DFT results

one Sb atom on free-standing monolayer 1H-MoS2 with one Mo vacancy was studied in HSE06+rVV10 on r2SCAN+rVV10 geometries (remark: not checked against measurements; a trap on the path costs more to leave; assumes that the spin changes freely; leaving the opening costs more), where its barrier to pass through the sheet from where it lands equals 1.32 eV.

Within r²SCAN, diffusion of the Al self-interstitial along the metastable form of the coincidence interface of Al3Sc(111) with N-terminated wurtzite AlN(000-1) (lattices matched 4:13 by surface cells, in-plane rotation 13.9°, AlN lattice strained to fit by 3.2% and 3.2%) (remark: this method missed its lab check; an idealized interface; the clean interface may be only metastable) is found to have a segregation energy from the same defect in bulk Al3Sc (negative if bound) of -2.95 eV.

Within LAK on r2SCAN geometries, a Ga atom (neighbours O at 1.84, 1.85 and 1.89 Å; nearest metal Zn at 2.93 Å; 1.84 Å from the defect) with the most spin in its sphere at an O vacancy (charge +1; the missing O was bonded to 1 Ga and 2 Zn; nearest metals Ga at 1.8 Å, Zn at 2.0 Å, Zn at 2.7 Å, Zn at 2.8 Å and Zn at 2.8 Å) in a-Ga-Zn-O (cation ratio Ga:Zn = 1:5) (remark: a learned potential made the glass; this form is never the stable one in HSE06) is found to have a net s spin on the atom (in its PAW sphere) of 0.097 electrons, a net p spin on the atom (in its PAW sphere) of 0.096 electrons and a net d spin on the atom (in its PAW sphere) of 0.006 electrons.

Pd2Tl [Pnma] (r2SCAN structure, axes b < a < c) was studied in HSE06 + Boltzmann transport with a constant mean free path (remark: not checked against measurements), where its transverse orbital magnetoresistance Δρ/ρ (averaged over three axes, with field times mean free path at 100 T nm) equals 2.3 %, its transverse orbital magnetoresistance Δρ/ρ (averaged over three axes, with field times mean free path at 1000 T nm) equals 51 %, its longitudinal orbital magnetoresistance Δρ/ρ (averaged over three axes, with field times mean free path at 100 T nm) equals 1.6 % and its longitudinal orbital magnetoresistance Δρ/ρ (averaged over three axes, with field times mean free path at 1000 T nm) equals 31 %.

a free-standing (110) film of 8 cation layers cut from cubic (fluorite, Fm-3m) CeO2 (with 6 H2O taken up on each face per 42 Å² cell) was studied in PBEsol on r2SCAN+rVV10 geometries (remark: not checked against measurements; some molecules are loosely bound and turn easily; sensitive to the arrangement of H), where its magnitude of the difference between its faces' vacuum levels equals 0.00 eV.

the gas-phase reaction CH3C(CH2)OH → CH3C(CH2)O + H was studied in ωB97M-V//PBE0-D3(BJ), where its reaction enthalpy at 298 K equals 352.7 kJ/mol.

the reaction Ru(PF3)* → Ru* + PF3* on Ru/Si-terminated CsCl-type RuSi(110) was studied in r2SCAN+rVV10//rev-vdW-DF2 (remark: the same calculation in rev-vdW-DF2 missed its lab check; the saddle has no imaginary mode on a rigid slab; the surface itself rearranges; an earlier saddle may be higher), where its activation barrier from the adsorbed reactant equals 0.88 eV.

Within harmonic transition-state theory on RPBE//rev-vdW-DF2, the reaction CCHCHC(C)O* → CHCHC* + CCO* on Rh(211) is found to have a log10 of the forward rate constant in s⁻¹ (200 °C) of 4.9, a log10 of the forward rate constant in s⁻¹ (300 °C) of 6.5, a log10 of the forward rate constant in s⁻¹ (400 °C) of 7.6 and a log10 of the backward rate constant in s⁻¹ (300 °C, per site at unit coverages) of 2.2.

Within ωB97M-V//ωB97X-D3(BJ), the CH3CO + O⁻ channel of DEA to gaseous OAc (parent molecule: the neutral radical of the acetato ligand) (remark: not checked against measurements) is found to have a thermochemical threshold energy at 0 K of 2.90 eV.

chd adsorbed on Ru(0001) precovered with 9.8 O per nm² (1.02 nm² cell, chd: 1,3-cyclohexadiene) was studied in optB88-vdW//rev-vdW-DF2 (remark: the same calculation in rev-vdW-DF2 missed its lab check on clean surfaces; the layer rearranges into a higher form than its reference, and a lower one may exist), where its adsorption energy (negative if bound) equals -1.40 eV and its change in adsorption energy from the clean surface (positive if weaker) equals 0.89 eV.

The (V_O + V_Zr) complex in ordered Hf0.5Zr0.5O2 [Pc] (polar orthorhombic phase, Hf and Zr in alternate (001) planes, charge -1, spin 1/2, on the O site with 1 Hf and 2 Zr at a mean 2.11 Å, about C1 symmetry, nucleus: Hf with 7 O at 2.04 to 2.26 Å, 2.09 Å from the atom with the most spin) was studied in PBEsol on HSE06 geometries (remark: this charge is never the stable one; the isotropic part lacks core polarization), where its isotropic ¹⁷⁷Hf hyperfine coupling a equals -18.4 MHz and its axial ¹⁷⁷Hf hyperfine coupling b (A∥ = a + 2b) equals 0.32 MHz.

N on O's site in amorphous InGaZnO4 of low density (4.75 g/cm³) (at an O site originally bonded to Ga at 1.82 Å, In at 2.07 Å, In at 2.17 Å, Fermi level at the conduction band minimum, against ½N2 and ½O2) was studied in HSE06 (relaxed in HSE06) (remark: a learned potential made the glass; not checked against measurements, and a related check on crystals missed; one site in one model), where its formation energy (charge +1) equals 6.37 eV, its formation energy (charge 0) equals 4.68 eV and its formation energy (charge -1) equals 4.22 eV.